Calculations on Al substituting for Si (site 2 of 4) in Ba2Mg3Si4 (P-1) (1 in 16) with HSE yield a density of states N(E) averaged over approximately E$_F$ ± 0.4 eV of 0.188 states/eV per atom. With r²SCAN, we obtain for the Cd$_{\mathrm{Cu}}$ defect in intermetallic RhNiCuZn (F$\bar{4}$3m) (1 in 8) a density of states N(E) averaged over approximately E$_F$ ± 0.4 eV of 1.108 states/eV per atom. Calculations on tin mercury sulfide (Sn$_2$HgS$_3$) (I4/mmm) with GGA-PBEsol yield a density of states N(E) averaged over approximately E$_F$ ± 0.4 eV of 0.287 states/eV per atom. Calculations on the v$_{\mathrm{Ir}}$[0] defect in intermetallic HfIrRhSn (I$\bar{4}$m2) (32-atom cell) with r2SCAN+SOC (remark: doubtful: the average over energy may be far from the value at the Fermi level itself, and can even change the other way) yield a density of states N(E) averaged over approximately E$_F$ ± 0.4 eV of 0.290 states/eV per atom. Calculations on the Ag$_{\mathrm{Ni}}$ defect (next to 6 Au, 2 In and 3 Ni) in intermetallic Ni$_2$AuIn$_2$ (P3m1) (1 in 12) with GGA-PBEsol yield a density of states N(E) averaged over approximately E$_F$ ± 0.4 eV of 0.535 states/eV per atom. Calculations on gamma′-Cu$_3$Al with HSE yield a density of states N(E) averaged over approximately E$_F$ ± 0.4 eV of 0.246 states/eV per atom. With HSEsol, we obtain for the Co$_{\mathrm{Ni}}$ defect in hafnium nickel silicide (Hf$_3$NiSi$_3$) (C2/m) (1 in 6) a density of states N(E) averaged over approximately E$_F$ ± 0.4 eV of 0.327 states/eV per atom. Calculations on the Ge$_{\mathrm{Au}}$[0] defect in calcium gold aluminum germanide (CaAuAl$_4$Ge$_2$) (R$\bar{3}$m) (32-atom cell) with r²SCAN yield a density of states N(E) averaged over approximately E$_F$ ± 0.4 eV of 0.129 states/eV per atom.